[MN12-SX] BiAsSb2S3Te3 [Pm], on the lattice of ScBiSb2S3Te3: theoretical energy gap = 0.35 eV
[r2SCAN meta-GGA] Nb2Co8NiGa [P3m1] (remark: doubtful: it includes the strain energy of another functional's geometry): E_f = 0.01 eV/atom
[DFT (PBEsol)] Cr4TlGa [P4/nmm] (remark: doubtful): net magnetization = 0.05 μB per atom
[r2SCAN meta-GGA] Mo2Ru [I4/mmm]: E_f = 0.22 eV/atom
[rev-vdW-DF2] AlGaPbBr6 [R3]: theoretical E_g^dir = 2.578 eV
[r2SCAN meta-GGA] YLuO3 [Pnma], (100) plane strained biaxially by +3%: reciprocal of the direction-averaged inverse hole effective mass = 1.013 m_e, elastic strain energy = 18.09 meV atom⁻¹, average in-plane stress (tensile positive) = 7.338 GPa
[DFT (PBEsol)] Y4N2STe2 [C2/m], uniaxial strain ε = +0.8% along [001]: theoretical E_g^dir = 0.805 eV
[DFT (PBEsol)] CoNiCu3 [Cm], under +3.6% shear between [001] and [010]: net magnetization = 0.42 μB per atom
[HSE06 hybrid DFT] ordered Mg0.5Cd0.5S0.75Se0.25 [R3m]: lattice constant a = 4.129 angstrom, cell length c = 40.52 angstrom, ρ_calc = 3.735 g/cm3, average nearest-neighbor distance = 2.503 angstrom
[r²SCAN+rVV10] Ti2Ir3Ni2Al3 [P4mm]: mean density of states in a window of roughly ±0.2 eV centred on E_F = 0.631 states/eV per atom
[DFT-LDA] Mn2NiSi [I4/mmm]: mean density of states in a window of roughly ±0.2 eV centred on E_F = 0.794 states/eV per atom, electron spin polarization in an energy window around E_F = 22.78 %, G_VRH = 99.88 GPa, E_Hill = 264.7 GPa, elastic modulus C11 = 438.1 GPa, elastic modulus C12 = 118.0 GPa
[PET-OMat-S (machine-learned potential)] U2Rh2Sn [P4/mbm], (001) plane strained biaxially by +4.5%: mean atomic volume = 21.3 Å3/atom